AgBiF4 (I41md), (110) surface, 10.8 Å film by DFT-HSE06 -> ionization energy 7.89 eV
TaVO5 (Pnma), H substituting for O (site 1 of 4), 1 in 20 by DFT-r2SCAN -> substitution energy 4.47 eV
Zr$_{3}$Se (I$\bar{4}$, #82) by r2SCAN+D3(BJ) -> density of electronic states g(E) within roughly 0.4 eV on either side of the Fermi level 0.730 states/eV per atom
Cu$_{2}$BeI$_{4}$ (I$\bar{4}$2m, #121), neutral iodine interstitial, 35-atom supercell by WC -> total spin moment m$_{s}$ of the cell 0.992 μB, maximum atom-resolved spin moment 0.171 μB
(110) SnCo$_{2}$Ti surface (P4/mmm, #123), d$_{slab}$ = 4.3 Å by DFT (LDA) (remark: doubtful: it includes the strain energy of another functional's geometry) -> surface formation energy 1.39 J/m^2
CaPdBi (F-43m), (110) surface, 7.1 Å film by MS-PBEl (remark: doubtful: it includes the strain energy of another functional's geometry) -> surface formation energy 0.71 J/m^2
(100) GaNiFe$_{2}$ surface (I4/mmm, #139), d$_{slab}$ = 3.5 Å by DFT-PBEsol -> density of electronic states g(E) within roughly 0.2 eV on either side of the Fermi level 1.017 states/eV per atom, spin polarisation near the Fermi level -54.02 %, maximum atom-resolved spin moment 2.526 μB
GdCd3 (P63/mmc), (10-10) surface, 11.4 Å film by DFT-PBEsol -> WF 3.27 eV
Ni$_{2}$Cu$_{2}$PdSc (Imm2, #44) by PET-OMat-S (machine-learned potential) -> polycrystalline shear modulus in the Voigt-Reuss-Hill approximation 64.74 GPa, polycrystalline Young's modulus (Hill) 169.5 GPa, largest normal-mode wavenumber at the simulation cell's Brillouin-zone center 353.2 cm⁻¹, formation energy referenced to the F$\bar{4}$3m phases of ScPdNi$_{4}$ and ScPdCu$_{4}$ -13.13 meV per atom, Voigt-Reuss-Hill Poisson ratio ν$_{VRH}$ 0.309, polycrystalline P-wave velocity 5.333 km s⁻¹
Zr5BN4 (I4/m), neutral Zr vacancy (next to 1 B and 5 N), 30-atom cell by DFT-PBEsol -> density of electronic states g(E) within roughly 0.4 eV on either side of the Fermi level 0.235 states/eV per atom
(110) RuTa$_{8}$ surface (I4/mmm, #139), d$_{slab}$ = 6.9 Å by DFT-PBEsol -> surface formation energy 2.85 J/m^2
(100) AgHoTe$_{2}$ surface (P$\bar{4}$2$_{1}$m, #113), d$_{slab}$ = 3.5 Å by DFT-r2SCAN -> net spin moment 0.98 μB per atom